Computed values

1. Al2GaYN4 (P-42m), in the unit cell of InGaAl2N4: DFT-PBEsol theoretical min. direct gap 2.791 eV
2. ScInN2 (P-3m1): GW (G0W0 from PBEsol) theoretical min. direct gap 1.997 eV
3. PbSi5Ge6 (C2): DFT-PBEsol theoretical min. direct gap 0.474 eV
4. ordered Cd0.75Hg0.25S (P3m1), ε = +2% along [11-20], all other strain components zero: PBE0@PBE theoretical min. direct gap 2.107 eV
5. SnO2 (I4_1/amd), in the unit cell of TiO2: DFT-HSE06 theoretical min. direct gap 5.726 eV; vs lab value: unstrained SnO2 (rutile, P42/mnm): band gap 3.5 eV
6. alpha-Sn2P2O7, ε_biax = +3% in the (001) plane: DFT-PBEsol theoretical min. direct gap 3.442 eV
7. Ga3AlP3Sb (Pmm2): GW (G0W0 from PBEsol) theoretical min. direct gap 1.348 eV
8. ordered Sn0.2Ge0.8Se0.4Te0.6 (I4mm): DFT-HSE06 theoretical min. direct gap 0.718 eV
9. PbIn2ZrO6 (R32): HSE06@PBE theoretical min. direct gap 3.510 eV
10. InAlAsP (Pmn21), on the lattice of InGaAsP: HSE06@PBE theoretical min. direct gap 2.035 eV
11. GeO (Pnma): DFT-HSE06 theoretical min. direct gap 2.415 eV
12. cubic perovskite TiPbO3, relaxed from Pmmm: GW (G0W0 from LDA) theoretical min. direct gap 2.822 eV